Q: What does r2SCAN+SOC give for AgTeS2 (Pmn2_1) ((010) plane strained biaxially by -1%) (remark: doubtful: the average over energy may be far from the value at the Fermi level itself, and can even change the other way)?
A: The density of electronic states g(E) within roughly 0.2 eV on either side of the Fermi level is 0.190 states/eV per atom.

Q: What does LDA (VWN) give for the Ni-Cu compound Ni2Cu (P-3m1) (under biaxial strain of +1.5% in the (0001) plane, other dimensions fixed)?
A: The density of electronic states g(E) within roughly 0.2 eV on either side of the Fermi level is 1.419 states/eV per atom, the mean Fermi speed is 2.362 10⁵ m/s, the DOS spin polarization near EF is -67.51 % and the max. atomic spin moment ms is 0.457 μ_B.

Q: What does LDA give for the Ag-Cu-Sn compound Ag2CuSn2 (I4/mmm)?
A: The density of electronic states g(E) within roughly 0.2 eV on either side of the Fermi level is 0.368 states/eV per atom.

Task: estimate the r2SCAN+rVV10 result for the Ru-Ga compound Ru7Ga3 (C2/m) (in the Fe7Ga3 lattice).
Answer: density of electronic states g(E) within roughly 0.2 eV on either side of the Fermi level 0.975 states/eV per atom